First-principles data

Crystal, Space group, Functional, Result
hexagonal SrAuAs, P6₃/mmc, DFT-r2SCAN, "Au 5d electron count per atom (filled states) 9.7; gold 5d band centre (filled states only, Fermi level at zero) -5.37 eV; As 4s electron count per atom (filled states) 1.8; arsenic 4s band centre (filled states only, Fermi level at zero) -11.59 eV; As 4p electron count per atom (filled states) 4.4; arsenic 4p band centre (filled states only, Fermi level at zero) -3.37 eV"
hexagonal perovskite Ba₈CoNb₆O₂₄, -, r2SCAN+U, Ba 5p electron count per atom (filled states) 5.9; VBM-referenced center of mass of the occupied Ba 5p partial DOS -10.75 eV; Co 3d electron count per atom (filled states) 7.2; VBM-referenced center of mass of the occupied Co 3d partial DOS -2.53 eV; Nb 4d electron count per atom (filled states) 2.6; VBM-referenced center of mass of the occupied Nb 4d partial DOS -3.71 eV
tetragonal RbO₂H₂F, P-42₁m, DFT-r2SCAN, Rb 4p electron count per atom (filled states) 6.0; VBM-referenced center of mass of the occupied Rb 4p partial DOS -8.18 eV; O 2p electron count per atom (filled states) 4.5; VBM-referenced center of mass of the occupied O 2p partial DOS -3.09 eV; H 1s electron count per atom (filled states) 0.3; VBM-referenced center of mass of the occupied H 1s partial DOS -6.10 eV
Co7Sb2O12, C2, r2SCAN+U, Co 3d electron count per atom (filled states) 7.2; VBM-referenced center of mass of the occupied Co 3d partial DOS -3.15 eV; Sb 5s electron count per atom (filled states) 0.7; VBM-referenced center of mass of the occupied Sb 5s partial DOS -9.64 eV; Sb 5p electron count per atom (filled states) 1.1; VBM-referenced center of mass of the occupied Sb 5p partial DOS -6.55 eV
CsK2B4PO10, P-1, DFT-r2SCAN, P 3p electron count per atom (filled states) 1.1; VBM-referenced center of mass of the occupied P 3p partial DOS -4.72 eV; O 2p electron count per atom (filled states) 5.0; VBM-referenced center of mass of the occupied O 2p partial DOS -2.86 eV
MnAuF6, C2/c, r2SCAN+U, Mn 3d electron count per atom (filled states) 4.6; VBM-referenced center of mass of the occupied Mn 3d partial DOS -4.98 eV; Au 5d electron count per atom (filled states) 9.1; VBM-referenced center of mass of the occupied Au 5d partial DOS -2.49 eV; F 2p electron count per atom (filled states) 5.6; VBM-referenced center of mass of the occupied F 2p partial DOS -4.09 eV
triclinic Co₃Cr₄(PO₄)₆, P-1, r2SCAN+U, Co 3d electron count per atom (filled states) 7.2; VBM-referenced center of mass of the occupied Co 3d partial DOS -2.62 eV; Cr 3d electron count per atom (filled states) 4.0; VBM-referenced center of mass of the occupied Cr 3d partial DOS -2.56 eV; P 3p electron count per atom (filled states) 1.0; VBM-referenced center of mass of the occupied P 3p partial DOS -6.07 eV
hexagonal EuPdP, P6₃/mmc, DFT-r2SCAN, "Eu 5d electron count per atom (filled states) 1.6; Eu 4f electron count per atom (filled states) 6.7; europium 4f band centre (filled states only, Fermi level at zero) -0.34 eV; Pd 4d electron count per atom (filled states) 9.2; palladium 4d band centre (filled states only, Fermi level at zero) -3.32 eV; P 3p electron count per atom (filled states) 3.8"
tetragonal CaPdPtGa₂, P4/nmm, DFT-r2SCAN, "Ga 4p electron count per atom (filled states) 2.3; gallium 4p band centre (filled states only, Fermi level at zero) -3.33 eV"
rhombohedral TlSmS₂, R-3m, r2SCAN+rVV10, Tl 6s electron count per atom (filled states) 1.9; VBM-referenced center of mass of the occupied Tl 6s partial DOS -4.52 eV; Tl 6p electron count per atom (filled states) 0.9; Sm 5d electron count per atom (filled states) 1.8; S 3p electron count per atom (filled states) 4.7; VBM-referenced center of mass of the occupied S 3p partial DOS -2.49 eV
orthorhombic CaYPt₂In₄, Amm2, DFT-r2SCAN, "In 5p electron count per atom (filled states) 2.3; indium 5p band centre (filled states only, Fermi level at zero) -3.00 eV"
monoclinic LuYTe₃, C2, r2SCAN+rVV10, Te 5p electron count per atom (filled states) 4.6; VBM-referenced center of mass of the occupied Te 5p partial DOS -2.18 eV